Calculated properties

| Formula | Space group | Case | Method | Result |
|---|---|---|---|---|
| Cs2NaMo3O9F3 | R3 | (02-21) surface | r2SCAN+rVV10 | γ_surf 0.5 J/m² |
| NaAg₂F₆ | C2/c | - | hybrid DFT (HSE06) | enthalpy of formation -1.5 eV atom⁻¹ |